DFT results

Calculations on a gold substitutional on gallium in β-gallia (charge +1, spin 1/2, on the Ga site with 6 O at a mean 2.00 Å, about C1 symmetry, nucleus: O with 2 Ga at 1.84 to 1.93 Å and 1 Au at 2.18 Å, 2.18 Å from the atom with the most spin) with HSE06 yield a ¹⁷O isotropic hyperfine coupling constant of -91.4 MHz, an axial component of the ¹⁷O hyperfine tensor, (A∥ − A$_{iso}$)/2 of -47.7 MHz, an oxygen-17 quadrupole coupling constant (QCC) of 6.58 MHz, an asymmetry parameter of the electric-field-gradient (EFG) tensor of 0.50, a Voronoi atomic spin population ρ of 0.286 electrons and a PAW-sphere s spin population of the atom of 0.013 electrons.
Calculations on a calcium substitutional on zirconium paired with a titanium substitutional on zirconium in monoclinic zirconium oxide (charge -1, spin 1/2, about C1 symmetry, nucleus: O with 3 Zr at 2.16 to 2.20 Å and 1 O at 2.17 Å, with the most spin) with PBEsol on HSE06 geometries (remark: this charge is never the stable one) yield a ¹⁷O isotropic hyperfine coupling constant of -45.0 MHz, an axial component of the ¹⁷O hyperfine tensor, (A∥ − A$_{iso}$)/2 of -78.2 MHz, an oxygen-17 quadrupole coupling constant (QCC) of -7.13 MHz and a Voronoi atomic spin population ρ of 0.501 electrons.
With HSE06, we obtain for a rhenium substitutional on titanium in antiferrodistortive strontium titanium oxide (charge +2, spin 1/2, about C1 symmetry, nucleus: O with 1 Re at 1.84 Å, 1 Ti at 2.18 Å and 2 Sr at 2.75 Å, 1.84 Å from the atom with the most spin) (remark: some of the distortion may be the host's own) a ¹⁷O isotropic hyperfine coupling constant of 2.14 MHz, an axial component of the ¹⁷O hyperfine tensor, (A∥ − A$_{iso}$)/2 of -1.89 MHz, an oxygen-17 quadrupole coupling constant (QCC) of -0.73 MHz, an asymmetry parameter of the electric-field-gradient (EFG) tensor of 0.18, a Voronoi atomic spin population ρ of -0.017 electrons and a net p-electron spin within the atom's projector augmented-wave sphere of -0.021 electrons.
With DD-PBE0 on HSE06 geometries, we obtain for a copper substitutional on lanthanum in hexagonal lanthanum(III) oxide (charge -1, spin 1/2, about Cs symmetry, nucleus: O with 1 Cu at 2.05 Å and 3 La at 2.35 to 2.38 Å, 2.05 Å from the atom with the most spin) a ¹⁷O isotropic hyperfine coupling constant of -42.5 MHz, an axial component of the ¹⁷O hyperfine tensor, (A∥ − A$_{iso}$)/2 of -15.2 MHz, an oxygen-17 quadrupole coupling constant (QCC) of -3.26 MHz and a Voronoi atomic spin population ρ of 0.089 electrons.
Calculations on F on O's site next to Sr on Hf's site in monoclinic HfO2 [P21/c] (charge 0, spin 1/2, on the O site with 3 Hf at a mean 2.08 Å, about C1 symmetry, nucleus: O with 1 O at 2.09 Å and 4 Hf at 2.19 to 2.43 Å, 2.09 Å from the atom with the most spin) with HSE06 (remark: this charge is never the stable one) yield a ¹⁷O isotropic hyperfine coupling constant of -80.3 MHz, an axial component of the ¹⁷O hyperfine tensor, (A∥ − A$_{iso}$)/2 of -66.5 MHz, an oxygen-17 quadrupole coupling constant (QCC) of -6.24 MHz, an asymmetry parameter of the electric-field-gradient (EFG) tensor of 0.05, a Voronoi atomic spin population ρ of 0.406 electrons and a PAW-sphere s spin population of the atom of 0.012 electrons.
Calculations on B on Si's site next to Hf on Si's site in α-quartz SiO2 [P3221] (charge 0, spin 1/2, about C1 symmetry, nucleus: O with 1 B at 1.49 Å and 1 Si at 1.65 Å, 2.09 Å from the atom with the most spin) with r²SCAN on HSE06 geometries (remark: in a test radical the isotropic part was over 25% off the all-electron value) yield a ¹⁷O isotropic hyperfine coupling constant of -56.7 MHz and an axial component of the ¹⁷O hyperfine tensor, (A∥ − A$_{iso}$)/2 of -68.3 MHz.
Calculations on a chromium substitutional on hafnium in hafnium zirconate [No. 7] (polar orthorhombic phase, Hf and Zr in alternate (001) planes, charge -2, spin 2, about C1 symmetry, nucleus: O with 2 Zr at 2.06 to 2.18 Å and 1 Hf at 2.11 Å, 2.5 Å from the atom with the most spin) with r²SCAN on HSE06 geometries (remark: in a test radical the isotropic part was over 25% off the all-electron value) yield a ¹⁷O isotropic hyperfine coupling constant of -8.71 MHz and an axial component of the ¹⁷O hyperfine tensor, (A∥ − A$_{iso}$)/2 of -1.11 MHz.
With HSE06, we obtain for a titanium substitutional on magnesium paired with the magnesium vacancy in rock salt magnesia (charge -2, spin 1, about C2v symmetry, nucleus: O with 5 Mg at 2.07 to 2.13 Å and 1 Ti at 2.21 Å, 2.21 Å from the atom with the most spin, mean of 2 alike) a ¹⁷O isotropic hyperfine coupling constant of 1.16 MHz, an axial component of the ¹⁷O hyperfine tensor, (A∥ − A$_{iso}$)/2 of -1.51 MHz, an oxygen-17 quadrupole coupling constant (QCC) of -0.33 MHz, an asymmetry parameter of the electric-field-gradient (EFG) tensor of 0.80, a Voronoi atomic spin population ρ of 0.028 electrons and a net p-electron spin within the atom's projector augmented-wave sphere of 0.003 electrons.
With HSE06, we obtain for a tantalum substitutional on aluminum in α-aluminium oxide [No. 167] (charge +1, spin 1/2, about C1 symmetry, nucleus: O with 3 Al at 1.84 to 2.01 Å and 1 Ta at 1.99 Å, 1.99 Å from the atom with the most spin) a ¹⁷O isotropic hyperfine coupling constant of -0.43 MHz, an axial component of the ¹⁷O hyperfine tensor, (A∥ − A$_{iso}$)/2 of -7.89 MHz, an oxygen-17 quadrupole coupling constant (QCC) of 1.74 MHz, an asymmetry parameter of the electric-field-gradient (EFG) tensor of 0.39, a Voronoi atomic spin population ρ of 0.069 electrons and a net p-electron spin within the atom's projector augmented-wave sphere of 0.020 electrons.
Calculations on an yttrium substitutional on germanium paired with an yttrium substitutional on germanium in alpha-quartz germanium oxide [No. 152] (charge -1, spin 1/2, about C1 symmetry, nucleus: O with 2 Ge at 1.77 to 1.93 Å and 1 Y at 2.37 Å, part of the defect, 2.42 Å from the atom with the most spin) with r²SCAN on HSE06 geometries (remark: this charge is never the stable one; in a test radical the isotropic part was over 25% off the all-electron value) yield a ¹⁷O isotropic hyperfine coupling constant of -10.1 MHz and an axial component of the ¹⁷O hyperfine tensor, (A∥ − A$_{iso}$)/2 of -11.4 MHz.
Calculations on a rhodium substitutional on zinc in zincite (zinc(II) oxide) (charge +1, spin 1, about C3v symmetry, nucleus: O with 3 Zn at 2.01 Å and 1 Rh at 2.07 Å, 2.07 Å from the atom with the most spin) with DD-PBE0 on HSE06 geometries yield a ¹⁷O isotropic hyperfine coupling constant of -0.36 MHz, an axial component of the ¹⁷O hyperfine tensor, (A∥ − A$_{iso}$)/2 of 1.42 MHz, an oxygen-17 quadrupole coupling constant (QCC) of -3.39 MHz and a Voronoi atomic spin population ρ of -0.002 electrons.
With DD-PBE0 on HSE06 geometries, we obtain for Hg on Sn's site in rutile SnO2 [P42/mnm] (charge +1, spin 1/2, about C2h symmetry, nucleus: O with 1 Hg at 2.04 Å and 2 Sn at 2.11 Å, 3.01 Å from the atom with the most spin, mean of 2 alike) a ¹⁷O isotropic hyperfine coupling constant of -8.41 MHz, an axial component of the ¹⁷O hyperfine tensor, (A∥ − A$_{iso}$)/2 of -5.95 MHz, an oxygen-17 quadrupole coupling constant (QCC) of -11.2 MHz and a Voronoi atomic spin population ρ of 0.031 electrons.
With PBEsol on HSE06 geometries, we obtain for Zr on Y's site next to interstitial O in cubic Y2O3 [Ia-3] (charge 0, spin 1/2, on the Y site with 6 O at a mean 2.28 Å, about C1 symmetry, nucleus: O with 1 Zr at 2.12 Å, 1 O at 2.17 Å and 3 Y at 2.30 to 2.52 Å, part of the defect and with the most spin) (remark: this charge is never the stable one) a ¹⁷O isotropic hyperfine coupling constant of -34.7 MHz, an axial component of the ¹⁷O hyperfine tensor, (A∥ − A$_{iso}$)/2 of -78.4 MHz, an oxygen-17 quadrupole coupling constant (QCC) of -8.48 MHz and a Voronoi atomic spin population ρ of 0.510 electrons.
With DD-PBE0 on HSE06 geometries, we obtain for Al on Si's site next to B on Si's site in HfSiO4 [I41/amd] (charge -1, spin 1/2, about Cs symmetry, nucleus: O with 1 Al at 1.73 Å and 2 Hf at 2.04 to 2.15 Å, 2.77 Å from the atom with the most spin, mean of 2 alike) a ¹⁷O isotropic hyperfine coupling constant of -2.42 MHz, an axial component of the ¹⁷O hyperfine tensor, (A∥ − A$_{iso}$)/2 of -3.22 MHz and a Voronoi atomic spin population ρ of 0.016 electrons.
With r²SCAN on HSE06 geometries, we obtain for a palladium substitutional on titanium in rutile (titania) (charge -2, spin 1, about D2h symmetry, nucleus: O with 2 Ti at 1.86 Å and 1 Pd at 2.16 Å, 2.16 Å from the atom with the most spin, mean of 4 alike) (remark: in a test radical the isotropic part was over 25% off the all-electron value) a ¹⁷O isotropic hyperfine coupling constant of -29.8 MHz and an axial component of the ¹⁷O hyperfine tensor, (A∥ − A$_{iso}$)/2 of -7.01 MHz.